At the r2SCAN level, an O atom (bonded to 1 In and 2 Ga; 2.75 Å from the defect) at an O vacancy (charge +2; the missing O was bonded to 3 In and 1 Ga; nearest metals Ga at 2.1 Å, In at 2.3 Å, In at 2.6 Å, In at 2.6 Å and Ga at 3.3 Å) in low-density a-InGaZnO4 model with ρ = 5.53 g·cm⁻³ (remark: not checked against measurements; a learned potential made the glass; includes a lasting rearrangement of the glass; without the cell's charged background, about 0.2 eV higher per unit of positive charge; with the core hole its sign may differ) shows an initial-state O 1s binding-energy shift (relative to its element's mean in the defect-free film) of 0.04 eV and an initial-state O 1s binding-energy shift (relative to the same atom without the defect) of 0.25 eV.
At the r2SCAN level, an O atom (bonded to 1 In and 3 Zn; 3.26 Å from the defect) at an O vacancy holding one H (charge -1; as H on metal; the missing O was bonded to 1 In, 1 Ga and 1 Zn; nearest metals In at 1.7 Å, In at 2.0 Å, In at 2.3 Å, Zn at 2.3 Å and Zn at 3.7 Å) in amorphous InGaZnO_x (In/Ga/Zn molar ratio 5/1/6) (remark: not checked against measurements; a learned potential made the glass; the structure isn't a minimum in HSE06; metals trap two of the electrons, and in HSE06 such forms are almost never as stable as charge +1; without the cell's charged background, about 0.2 eV higher per unit of positive charge; with the core hole its sign may differ) shows an initial-state O 1s binding-energy shift (relative to its element's mean in the defect-free film) of 0.04 eV and an initial-state O 1s binding-energy shift (relative to the same atom without the defect) of -0.19 eV.
At the r2SCAN level, an O atom (bonded to 4 In; 3.42 Å from the defect) at an O vacancy holding one H (charge -1; as H on metal; the missing O was bonded to 3 In; nearest metals In at 1.8 Å, In at 1.9 Å, In at 2.2 Å, In at 3.5 Å and In at 3.5 Å) in non-crystalline In2O3 (remark: not checked against measurements; a learned potential made the glass; it may ionize in a larger cell; metals trap two of the electrons, and in HSE06 such forms are almost never as stable as charge +1; without the cell's charged background, about 0.2 eV higher per unit of positive charge; with the core hole its sign may differ) shows an initial-state O 1s binding-energy shift (relative to its element's mean in the defect-free film) of 0.14 eV and an initial-state O 1s binding-energy shift (relative to the same atom without the defect) of -0.13 eV.
According to r2SCAN, an O atom (bonded to 1 Ga and 2 Zn; 2.89 Å from the defect) at an O vacancy holding one H (charge -1; as H on metal; the missing O was bonded to 1 Ga and 3 Zn; nearest metals Ga at 1.8 Å, Zn at 1.9 Å, Zn at 2.2 Å, Zn at 2.6 Å and Zn at 3.3 Å) in amorphous InGaZnO_x (In/Ga/Zn molar ratio 1/3/6) (remark: not checked against measurements; a learned potential made the glass; metals trap two of the electrons, and in HSE06 such forms are almost never as stable as charge +1; without the cell's charged background, about 0.2 eV higher per unit of positive charge; with the core hole its sign may differ) has an initial-state O 1s binding-energy shift (relative to its element's mean in the defect-free film) of -0.18 eV and an initial-state O 1s binding-energy shift (relative to the same atom without the defect) of 0.13 eV.
According to r2SCAN, an O atom (bonded to 3 Ga; 2.71 Å from the defect) at an O vacancy holding one H (charge -1; as H on metal; the missing O was bonded to 2 Ga and 1 Zn; nearest metals Zn at 1.2 Å, Ga at 1.8 Å, Ga at 2.2 Å, Zn at 3.1 Å and Zn at 3.6 Å) in amorphous InGaZnO_x (In/Ga/Zn molar ratio 1/3/2) (remark: not checked against measurements; a learned potential made the glass; metals trap two of the electrons, and in HSE06 such forms are almost never as stable as charge +1; includes a lasting rearrangement of the glass; without the cell's charged background, about 0.2 eV higher per unit of positive charge; with the core hole its sign may differ) has an initial-state O 1s binding-energy shift (relative to its element's mean in the defect-free film) of 0.18 eV and an initial-state O 1s binding-energy shift (relative to the same atom without the defect) of -0.15 eV.
According to r2SCAN, an O atom (bonded to 3 Ga; to 2 Ga and 1 Zn without the defect; 2.62 Å from the defect) at interstitial H (charge -1; as a hydroxyl; nearest metals Ga at 2.5 Å, Ga at 2.6 Å, Ga at 2.6 Å, Ga at 2.7 Å and Ga at 2.8 Å) in amorphous Ga-Zn oxide (Ga:Zn = 5:1) (remark: not checked against measurements; a learned potential made the glass; metals trap two of the electrons, and in HSE06 such forms are almost never as stable as charge +1; without the cell's charged background, about 0.2 eV higher per unit of positive charge; with the core hole its sign may differ) has an initial-state O 1s binding-energy shift (relative to its element's mean in the defect-free film) of -0.07 eV and an initial-state O 1s binding-energy shift (relative to the same atom without the defect) of 0.35 eV.
According to r2SCAN, an O atom (bonded to 2 Ga and 1 Zn; 3.07 Å from the defect) at interstitial H (charge -1; as H on metal; nearest metals Ga at 1.6 Å, Ga at 1.9 Å, Ga at 2.6 Å, Zn at 2.7 Å and Zn at 3.2 Å) in a-GaZnO (Ga:Zn = 2:1) (remark: not checked against measurements; a learned potential made the glass; usually not the lowest form at this charge; without the cell's charged background, about 0.2 eV higher per unit of positive charge; with the core hole its sign may differ) has an initial-state O 1s binding-energy shift (relative to its element's mean in the defect-free film) of 0.08 eV and an initial-state O 1s binding-energy shift (relative to the same atom without the defect) of 0.11 eV.
At the r2SCAN level, an O atom (bonded to 2 In and 1 Ga; to 3 In and 1 Ga without the defect; 2.38 Å from the defect) at interstitial H (charge -1; as a hydroxyl; nearest metals Ga at 2.4 Å, Ga at 2.5 Å, In at 2.7 Å, Ga at 2.8 Å and In at 3.0 Å) in a-InGaO (In:Ga = 3:1) (remark: not checked against measurements; a learned potential made the glass; it may ionize in a larger cell; metals trap two of the electrons, and in HSE06 such forms are almost never as stable as charge +1; includes a lasting rearrangement of the glass; without the cell's charged background, about 0.2 eV higher per unit of positive charge; with the core hole its sign may differ) shows an initial-state O 1s binding-energy shift (relative to its element's mean in the defect-free film) of -0.13 eV and an initial-state O 1s binding-energy shift (relative to the same atom without the defect) of -0.45 eV.
At the r2SCAN level, an O atom (bonded to 3 In and 1 Zn; 3.19 Å from the defect) at interstitial H (charge +1; as a hydroxyl; nearest metals Ga at 2.5 Å, In at 2.5 Å, In at 2.6 Å, Ga at 2.7 Å and In at 2.8 Å) in amorphous InGaZnO_x (In/Ga/Zn molar ratio 4/2/3) (remark: not checked against measurements; a learned potential made the glass; without the cell's charged background, about 0.2 eV higher per unit of positive charge; with the core hole its sign may differ) shows an initial-state O 1s binding-energy shift (relative to its element's mean in the defect-free film) of 0.12 eV and an initial-state O 1s binding-energy shift (relative to the same atom without the defect) of 0.30 eV.
At the r2SCAN level, an O atom (bonded to 2 In and 1 Ga; 3.75 Å from the defect) at interstitial H (charge +1; as a hydroxyl; nearest metals Zn at 2.5 Å, Zn at 2.5 Å, In at 2.7 Å, Zn at 2.7 Å and In at 3.0 Å) in amorphous In-Ga-Zn oxide (In:Ga:Zn = 2:1:3) (remark: not checked against measurements; a learned potential made the glass; without the cell's charged background, about 0.2 eV higher per unit of positive charge; with the core hole its sign may differ) shows an initial-state O 1s binding-energy shift (relative to its element's mean in the defect-free film) of 0.20 eV and an initial-state O 1s binding-energy shift (relative to the same atom without the defect) of -0.03 eV.
According to r2SCAN, an O atom (bonded to 2 In, 1 Ga and 1 Zn; to 1 In, 1 Ga and 1 Zn without the defect; 3.31 Å from the defect) at interstitial H (charge -1; as a hydroxyl; nearest metals Zn at 2.5 Å, In at 2.7 Å, Zn at 2.7 Å, In at 3.0 Å and Ga at 3.1 Å) in amorphous InGaZnO_x (In/Ga/Zn molar ratio 2/2/1) (remark: not checked against measurements; a learned potential made the glass; metals trap two of the electrons, and in HSE06 such forms are almost never as stable as charge +1; without the cell's charged background, about 0.2 eV higher per unit of positive charge; with the core hole its sign may differ) has an initial-state O 1s binding-energy shift (relative to its element's mean in the defect-free film) of 0.11 eV and an initial-state O 1s binding-energy shift (relative to the same atom without the defect) of 0.05 eV.
At the r2SCAN level, an O vacancy holding one H (charge -1; with two electrons trapped on metals) in amorphous InGaZnO_x (In/Ga/Zn molar ratio 10/1/1) (remark: not checked against measurements; a learned potential made the glass; without the cell's charged background, about 0.2 eV higher per unit of positive charge; with the core hole its sign may differ; most sites may ionize in a larger cell; some sites include a lasting rearrangement of the glass; most sites are probably less stable than at charge +1) shows an initial-state O 1s binding-energy shift (averaged over the O within 4 Å of the defect, relative to the same atoms without it, mean over 9 sites) of 0.01 eV, an initial-state O 1s binding-energy shift (averaged over the O within 4 Å of the defect, relative to the same atoms without it, lowest of 9 sites) of -0.11 eV and an initial-state O 1s binding-energy shift (averaged over the O within 4 Å of the defect, relative to the same atoms without it, highest of 9 sites) of 0.21 eV.